Computed values

r2SCAN run on ScAl2CON (R-3m) finished: static k value = 19.0